crystal, symmetry, system, theory, remark, formation energy [eV atom⁻¹], expt.
CeHf7O16, P1, -, r2SCAN, -, -3.75, -
Ag2CO3, P21/m, -, r2SCAN, -, -0.85, formation enthalpy = -120.9 kcal/mol (298 K)
Hg2PBr, Pmma, -, r2SCAN+rVV10, -, -0.26, -
W0.949Hf0.051S2, R3m, disordered solid solution, r2SCAN+rVV10, "The semilocal gap was 0.12 eV narrower at other k-points than at the end members' valleys, so the gap is too wide by about that", -0.93, -
Nb0.222V0.778Si2, P6222, random alloy, r2SCAN, -, -0.46, -
Sr3Al2Sn1.5Si0.5, Immm, disordered solid solution, r2SCAN, -, -0.58, -
Ti0.75Sc0.25Au4, I4/m, disordered solid solution, r2SCAN, -, -0.38, -
Pb3O4 (red lead), P42/mbc, -, r2SCAN, -, -1.17, "formation enthalpy = -734.7 kJ/mol (tetragonal, 298 K)"
Ag3NiCl8, C2/m, -, r2SCAN+U+rVV10, -, -0.61, -
YMgAlIn (76.2% In), P-62m, disordered solid solution, r2SCAN, -, -0.48, -
InPSb (75.6% Sb), F-43m, disordered solid solution, r2SCAN+rVV10, -, -0.21, -
NiMnSc2O6, P21/c, -, r2SCAN+U, -, -2.78, -
CaZn2.5Ni2.5, P6/mmm, disordered solid solution, r2SCAN, -, -0.24, -
(Ba0.875Sr0.125)2SiO4, Pnma, disordered solid solution, r2SCAN, -, -3.26, -
ScNb0.1Ta0.9O4, P2/c, disordered solid solution, r2SCAN, -, -3.47, -
Ba0.35Ca0.65MoO4, I41/a, random alloy, r2SCAN, -, -2.73, -
ferrotapiolite (iron(II) tantalate), -, -, r2SCAN+U, -, -2.87, -
NbV0.75P0.25O5, Pnma, disordered solid solution, r2SCAN, -, -2.71, -
CdSn0.5Si0.5As2, I-42d, random alloy, r2SCAN+rVV10, -, -0.17, -
Sn0.481Hf0.519Se2, P-3m1, random alloy, r2SCAN+rVV10, -, -0.97, -
Zn(V0.75Cr0.25)2O4, I41/a, disordered solid solution, r2SCAN+U, -, -2.32, -
MnRhSe2, Pmm2, -, r2SCAN+rVV10, -, -0.44, -
CuGa0.125B0.875S2, I-42d, disordered solid solution, r2SCAN, -, -0.46, -
SiSe, C2, -, r2SCAN+rVV10, -, -0.28, -